DFT-r2SCAN gives YCo4In [F-43m] an unscreened free-electron (Drude) plasma energy of 3.68 eV, a lowest plasmon energy of 14.30 eV, an absorptance averaged over the solar spectrum in the opaque limit of 41 %, a daylight transmission at 10 nm thickness of 21 % and a mean imaginary dielectric constant ε₂ due to interband transitions at wavelengths of 800 to 2500 nm of 41.
DFT-r2SCAN predicts that orthorhombic Al5Cu3Ca [Cmcm] has an unscreened free-electron (Drude) plasma energy of 4.49 eV, an unscreened plasma energy (minimum over polarisation directions) of 3.76 eV, a lowest plasmon energy of 14.31 eV, a −ε_1/ε_2 at 633 nm of 0.15, an absorptance averaged over the solar spectrum in the opaque limit of 35 % and a daylight transmission at 10 nm thickness of 17 %.
DFT-r2SCAN gives monoclinic Al3Ag7Y2 [P2/m] an unscreened free-electron (Drude) plasma energy of 4.63 eV, an unscreened plasma energy (minimum over polarisation directions) of 4.12 eV, a lowest plasmon energy of 9.57 eV, a −ε_1/ε_2 at 633 nm of 0.67, an absorptance averaged over the solar spectrum in the opaque limit of 35 % and a daylight transmission at 10 nm thickness of 41 %.
DFT-r2SCAN predicts that monoclinic AgCu3 [C2/m] has an unscreened free-electron (Drude) plasma energy of 8.25 eV, an unscreened plasma energy (minimum over polarisation directions) of 7.96 eV, a −ε_1/ε_2 at 633 nm of 1.7, an absorptance averaged over the solar spectrum in the opaque limit of 19 %, a daylight transmission at 10 nm thickness of 43 % and a spectral extent of optical hyperbolicity of 0.00 eV.